First-principles data

r2SCAN+rVV10 run on AlO4P (P21) finished: mass per unit volume = 2.31 g/cm3, energy relative to the most stable decomposition products = 23 meV/atom, cohesive energy = 5.97 eV/atom; vs experimental value: AlO4P (phase not stated): density 2.56 g/cm³ (specific gravity)
r2SCAN run on Cs2Cu2S4Th (C2/m) finished: mass per unit volume = 5.33 g/cm3, energy relative to the most stable decomposition products = 19 meV/atom, cohesive energy = 4.42 eV/atom
r2SCAN run on Mo2Fe3Si (P63/mmc) finished: mass per unit volume = 8.44 g/cm3, energy relative to the most stable decomposition products = 23 meV/atom, cohesive energy = 5.17 eV/atom, D(EF) = 0.50 per eV per atom
r2SCAN+rVV10 run on InPTeZn (R3m) finished: mass per unit volume = 5.26 g/cm3, energy relative to the most stable decomposition products = 7 meV/atom, cohesive energy = 3.03 eV/atom
r2SCAN+rVV10 run on Y3HgSe2 (Immm) finished: mass per unit volume = 6.90 g/cm3, energy relative to the most stable decomposition products = 16 meV/atom, cohesive energy = 4.77 eV/atom, D(EF) = 0.36 per eV per atom
r2SCAN run on Ag7Cu3 (C2/m), non-spin-polarized finished: mass per unit volume = 10.06 g/cm3, cohesive energy = 3.08 eV/atom, D(EF) = 0.267 per eV per atom
HSE06 run on CaB2C6 (P6/mmm) finished: mass per unit volume = 2.15 g/cm3, energy relative to the most stable decomposition products = 42 meV/atom
r2SCAN run on BaO6Ta2 (P-31m) finished: mass per unit volume = 7.02 g/cm3, energy relative to the most stable decomposition products = 17 meV/atom, cohesive energy = 7.15 eV/atom; vs experimental value: BaO6Ta2 (hexagonal, P6/mmm): density 7.65 g/cm³ (experimental density)
r2SCAN+U run on Ba3Mo2O8 (C2) finished: mass per unit volume = 5.53 g/cm3, energy relative to the most stable decomposition products = 73 meV/atom
optB86b-vdW run on orthorhombic Te2W finished: mass per unit volume = 9.32 g/cm3, energy relative to the most stable decomposition products = -68 meV/atom, D(EF) = 0.19 per eV per atom; vs experimental value: density 9.43 g/cm³ (orthorhombic, 298 K)
r2SCAN+rVV10 run on PScTi (P4/nmm) finished: mass per unit volume = 4.15 g/cm3, energy relative to the most stable decomposition products = -44 meV/atom, cohesive energy = 5.49 eV/atom, D(EF) = 0.66 per eV per atom
r2SCAN run on Hf3Ru4Ta (P4/mmm) finished: mass per unit volume = 14.07 g/cm3, energy relative to the most stable decomposition products = 22 meV/atom, cohesive energy = 7.26 eV/atom, D(EF) = 0.45 per eV per atom
r2SCAN run on CaCu5 (P6/mmm), non-spin-polarized finished: mass per unit volume = 6.72 g/cm3, cohesive energy = 3.71 eV/atom, D(EF) = 0.384 per eV per atom
r2SCAN+rVV10 run on Al2Se4Zn (Fd-3m) finished: mass per unit volume = 4.92 g/cm3, energy relative to the most stable decomposition products = 25 meV/atom, cohesive energy = 3.81 eV/atom; vs experimental value: density 4.84 g/cm³ (spinel, high-pressure phase, made at 4.5 GPa and 400 C, X-ray density)
r2SCAN+rVV10 run on Cu2GaInTe4 (I-4) finished: mass per unit volume = 6.02 g/cm3, energy relative to the most stable decomposition products = 4 meV/atom, cohesive energy = 3.32 eV/atom
r2SCAN run on Pt5Si12Sr (C2/m) finished: mass per unit volume = 7.67 g/cm3, energy relative to the most stable decomposition products = 15 meV/atom, cohesive energy = 5.29 eV/atom, D(EF) = 0.16 per eV per atom
r2SCAN run on GaN2Ti4 (P63/mmc) finished: mass per unit volume = 5.40 g/cm3, energy relative to the most stable decomposition products = 60 meV/atom, cohesive energy = 5.80 eV/atom, D(EF) = 0.38 per eV per atom
r2SCAN run on Fe2Mn (Cmcm) finished: mass per unit volume = 7.20 g/cm3, energy relative to the most stable decomposition products = 100 meV/atom, cohesive energy = 4.09 eV/atom, D(EF) = 0.29 per eV per atom
r2SCAN run on stannite Cu2HgGeTe4 (I-42m) finished: mass per unit volume = 6.60 g/cm3, energy relative to the most stable decomposition products = 1 meV/atom, cohesive energy = 2.80 eV/atom; vs experimental value: density 6.743 g/cm³ (tetragonal, calculated from X-ray cell)
r2SCAN run on Mn3Sc2Si (P63/mmc), non-spin-polarized finished: mass per unit volume = 5.62 g/cm3, cohesive energy = 3.90 eV/atom, D(EF) = 0.497 per eV per atom
r2SCAN run on TiIrZn (P-3m1) finished: mass per unit volume = 11.83 g/cm3, cohesive energy = 5.01 eV/atom, D(EF) = 0.356 per eV per atom
r2SCAN run on Cu2GeS4Sr (P3221) finished: mass per unit volume = 4.17 g/cm3, energy relative to the most stable decomposition products = -9 meV/atom, cohesive energy = 4.10 eV/atom; vs experimental value: Cu2GeS4Sr (trigonal): density 4.12 g/cm³ (calculated from X-ray cell)
r2SCAN run on spinel Ni3S4 finished: mass per unit volume = 4.83 g/cm3, energy relative to the most stable decomposition products = -20 meV/atom, cohesive energy = 4.15 eV/atom, D(EF) = 0.41 per eV per atom; vs experimental value: density 4.7458 g/cm³ (300 K)
r2SCAN+rVV10 run on ordered InSb0.5As0.5 (P-4m2) finished: mass per unit volume = 5.65 g/cm3, energy relative to the most stable decomposition products = 23 meV/atom, cohesive energy = 3.05 eV/atom, D(EF) = 0.00 per eV per atom